formula, system, method, remark, result
a-Si3N4 with 4.3 NH2/nm² and 4.3 NH/nm², "etch step (*N)3Si(NH2) + HF(g) + NH3(g) → (*N)2SiF(NH2) + *NH + NH3(g) (HF breaking the Si-N back bond, with NH3 as the proton's relay), Si site, reactant r(Si-N) = 1.72, 1.75, 1.77, 1.77 Å, rupture of the 1.77 Å bond, A_cell = 1.16 nm²", r2SCAN+rVV10, "this method missed its lab check on barriers; a higher saddle may lie on the way; its edge-sharing tetrahedra may be unusually reactive; one patch of a glass that a learned potential made; one site of one small amorphous model; the barrier may be largely the molecule's release from another site; the surface is metastable, as it has a lower form", activation energy from the adsorbed state 2.29 eV
α-cristobalite SiO2(101) with 4.9 single silanols per nm², "reaction O-H* + SiHMe3 → O-SiMe3* + H2 (first ligand exchange), 1.63 nm² cell", HSE06-D3(BJ)//r2SCAN+rVV10 with a CCSD(T) cluster correction, r2SCAN+rVV10 missed its lab check on barriers, "activation energy from the adsorbed state 1.80 eV; transition state energy ETS referenced to the non-interacting reactants 1.37 eV; reverse barrier from the adsorbed products 2.89 eV; overall barrier for reaction and desorption, taken as the largest uphill energy difference from any earlier to any later state 1.80 eV"
H-terminated Ge(110) (one H per surface Ge atom), "etch step (*Ge)(*GeH)2GeH + HCl(g) → (*GeH)2GeHCl + *GeH (HCl breaking the Ge-Ge back bond), lateral cell size: 1.36 nm²", r2SCAN+rVV10, this method missed its lab check on barriers, activation energy from the adsorbed state 1.99 eV; transition state energy ETS referenced to the free reactants 1.85 eV; back-reaction barrier 1.91 eV; overall barrier height (largest energy of any state relative to any preceding state) 1.99 eV
clean Si(001) 2×1, "reaction NH3(g) → NH2* + H* (dissociative adsorption) at neighbouring atoms of two dimers in one row (bare Si and bare Si), 2.36 nm² simulation cell", r2SCAN+rVV10, "this method missed its lab check on barriers; a state with two lone dangling bonds may have a lower, spin-polarized form", "activation energy from the adsorbed state 0.88 eV; relative energy of the transition state (zero = separated reactants) -0.77 eV; reverse barrier height Eb,rev 1.43 eV"
(100) LiF surface, "ligand transfer F* + Ti(NMe2)4 → NMe2* + TiF(NMe2)3, which hands NMe2 to a top Li atom (originally bonded to 5 F), in-plane supercell area: 1.18 nm2", rev-vdW-DF2//r2SCAN+rVV10, r2SCAN+rVV10 missed its lab check on barriers; a higher saddle may lie on the way; a lower path may exist; crowded by its periodic images; the saddle may be that of another motion, activation energy from the adsorbed state 2.01 eV; apparent activation barrier relative to the separated reactants 1.62 eV; reverse barrier height referenced to an intermediate 0.07 eV
otherwise clean AlAs(110), "reaction Al(CH3)2* → AlCH3* + CH3* (decomposition of an adsorbed fragment; the group's CH3 moves to a surface Al atom that is bonded to its site, and its Al atom bonds to a surface As atom that is two bonds from its site) at two bonded surface atoms (Al-CH3 and As-Al(CH3)2), 1.36 nm² cell", r2SCAN+rVV10, this method missed its lab check on barriers; the surface rearranged as it relaxed, "activation energy from the start of the reaction path 0.38 eV; reverse barrier height Eb,rev 0.36 eV"
fluorine-modified bixbyite Y2O3(111) with bridging fluorine at an areal density of 3.1 atoms/nm², "etch step *YF2 + *O + HF(g) + HF(g) → *YF2-F + *O-H + HF(g) (HF splitting its H-F bond over YF2 and O, with a second HF as the proton's relay), lateral cell size: 1.94 nm²", RPBE//r2SCAN+rVV10, not checked against measurements; a barrierless path may exist; a higher saddle may lie on the way; no saddle was found, activation energy relative to the start of the reaction path 0.73 eV
hydroxyl-covered (0001) face of hexagonal La2O3 with an areal density of 10.0 OH nm⁻², "reaction O-H* + Zr(NEtMe)4 → O-Zr(NEtMe)3* + HNEtMe (first ligand exchange), 1.20 nm² simulation cell", ωB97M-V//r2SCAN+rVV10, r2SCAN+rVV10 missed its lab check on barriers; crowded by its periodic images, activation energy from the adsorbed state 0.34 eV; relative energy of the transition state (zero = separated reactants) -1.73 eV; reverse barrier from the adsorbed products 0.52 eV